Computed values

At the r2SCAN level, BaMgCu (space group P4/nmm) (biaxial ε<sub>∥</sub> = -2%, (001) plane) (remark: doubtful) shows an E(ε) − E(0) of 3.012 meV per atom.

According to SevenNet-0 (machine-learned potential), Na<sub>2</sub>ThSb<sub>2</sub> (space group P-3m1) (shear strain of +1.5% between the [1-100] and [11-20] directions) has an E(ε) − E(0) of 0.287 meV per atom and a shearing stress (τ) of 0.192 GPa.

At the MACE-MPA-0 (machine-learned potential) level, PdSn<sub>3</sub> (space group Pmmn) (biaxial ε<sub>∥</sub> = -0.5%, (001) plane) shows an E(ε) − E(0) of 0.231 meV per atom and an avg. in-plane stress (+ = tension) of -0.315 GPa.

At the rigid-ion Morse (force field) level, Sr<sub>5</sub>CaO<sub>6</sub> (space group C2/m) (biaxial ε<sub>∥</sub> = -1%, (010) plane) shows an E(ε) − E(0) of 1.566 meV per atom and an avg. in-plane stress (+ = tension) of -1.547 GPa.

At the GAM level, In<sub>2</sub>AlN<sub>2</sub>As (space group P3m1) (biaxial ε<sub>∥</sub> = +2%, (0001) plane) (remark: doubtful) shows an E(ε) − E(0) of 6.364 meV per atom.

At the PET-OMAD-S+D3(BJ) (machine-learned potential) level, carbon disulfide (CS<sub>2</sub>) (space group P4<sub>2</sub>/mnm) ((001) biaxial strain, ε<sub>∥</sub> = +2.25%, ε<sub>⊥</sub> = 0) (remark: doubtful: it relaxed to a cell whose proportions differ from the given one's by over 8%) shows an E(ε) − E(0) of 1.493 meV per atom and an avg. in-plane stress (+ = tension) of 0.342 GPa.

At the PET-OMat-S (machine-learned potential) level, Co<sub>3</sub>Cu (space group P-6m2) (biaxial ε<sub>∥</sub> = -0.8%, (0001) plane) shows an E(ε) − E(0) of 1.765 meV per atom and an avg. in-plane stress (+ = tension) of -3.243 GPa.

According to r²SCAN+D3(BJ), bismuth disulfide (BiS<sub>2</sub>) (space group C2/m) (uniaxially strained by -1.6% along [001]) has an E(ε) − E(0) of 0.985 meV per atom and a uniaxial stress (tension positive) of -0.765 GPa.

According to EAM (force field), TiWCo<sub>9</sub>Cu (space group R3m) (ε = +1.5% along [1-100], all other strain components zero) has an E(ε) − E(0) of 1.645 meV per atom and a uniaxial stress (tension positive) of 2.920 GPa.

At the r2SCAN level, MnIr<sub>2</sub>Al<sub>3</sub> (space group P4/mmm) (biaxial ε<sub>∥</sub> = -3.6%, (110) plane) (remark: doubtful) shows an E(ε) − E(0) of 39.92 meV per atom and an avg. in-plane stress (+ = tension) of -13.47 GPa.

According to SevenNet-0 (machine-learned potential), Ga<sub>6</sub>PAs<sub>5</sub> (space group C2) (uniaxially strained by +3% along [100]) has an E(ε) − E(0) of 4.463 meV per atom and a uniaxial stress (tension positive) of 2.076 GPa.

At the MACE-MPA-0 (machine-learned potential) level, Ba<sub>2</sub>PtCuSb<sub>2</sub> (space group P-6m2) (biaxial ε<sub>∥</sub> = -1.5%, (0001) plane) shows an E(ε) − E(0) of 6.028 meV per atom and an avg. in-plane stress (+ = tension) of -2.219 GPa.

At the r2SCAN level, B<sub>6</sub>PBi<sub>3</sub>Sb<sub>2</sub> (space group P3m1) (uniaxially strained by +0.8% along [1-100]) shows an E(ε) − E(0) of 0.598 meV per atom and a uniaxial stress (tension positive) of 1.442 GPa.

According to SevenNet-0 (machine-learned potential), corundum-type V2O3 (space group R-3c) (+2% uniaxial strain along [11-20]) has an E(ε) − E(0) of 1.044 meV per atom and a uniaxial stress (tension positive) of 1.661 GPa.

At the PET-OMat-S (machine-learned potential) level, Ti<sub>5</sub>Te<sub>4</sub> (space group I4/m) (biaxial ε<sub>∥</sub> = -0.8%, (100) plane) shows an E(ε) − E(0) of 0.861 meV per atom and an avg. in-plane stress (+ = tension) of -0.774 GPa.

According to PET-OMAD-S (machine-learned potential), iron monosilicide (FeSi) (space group Pm-3m) (uniaxially strained by -1.5% along [001]) has an E(ε) − E(0) of 2.027 meV per atom and a uniaxial stress (tension positive) of -4.372 GPa.

According to vdW-DF2, Sn<sub>4</sub>Ge<sub>5</sub>Si<sub>5</sub> (space group R3m) (biaxial ε<sub>∥</sub> = -2%, (0001) plane) has an E(ε) − E(0) of 8.234 meV per atom and an avg. in-plane stress (+ = tension) of -2.346 GPa.

At the r2SCAN level, Ba4Ca2SnGeTe8 (space group C2/m) (+3% shear strain between [001] and [010]) shows an E(ε) − E(0) of 4.003 meV per atom and a shearing stress (τ) of 1.144 GPa.

According to r2SCAN, BaRh3Zn2 (space group P6/mmm) (-2.4% biaxial strain in the (0001) plane) has an E(ε) − E(0) of 13.86 meV per atom and an avg. in-plane stress (+ = tension) of -5.344 GPa.

According to r2SCAN, HfPtGe (space group Pnma) (biaxial ε<sub>∥</sub> = +1.5%, (010) plane) has an E(ε) − E(0) of 6.614 meV per atom and an avg. in-plane stress (+ = tension) of 4.106 GPa.

At the EAM (force field) level, Fe<sub>3</sub>Ni<sub>2</sub> (space group P4/mmm) (uniaxially strained by -0.8% along [100]) shows an E(ε) − E(0) of 0.364 meV per atom and a uniaxial stress (tension positive) of -1.379 GPa.

At the r2SCAN level, Ti<sub>3</sub>Cu<sub>2</sub>In<sub>3</sub> (space group P-62m) (biaxial ε<sub>∥</sub> = +1.6%, (0001) plane) (remark: doubtful) shows an E(ε) − E(0) of 4.762 meV per atom and an avg. in-plane stress (+ = tension) of 2.645 GPa.

At the PET-MAD-S 1.6 (machine-learned potential) level, Zr<sub>3</sub>O (space group P6<sub>3</sub>22) (biaxial ε<sub>∥</sub> = -1.5%, (11-20) plane) shows an E(ε) − E(0) of 6.169 meV per atom and an avg. in-plane stress (+ = tension) of -3.515 GPa.

According to PET-OMat-S+D3(BJ) (machine-learned potential), Zr3HfO8 (space group Pmm2) (+1.5% shear strain between [100] and [010]) has an E(ε) − E(0) of 1.322 meV per atom and a shearing stress (τ) of 2.497 GPa.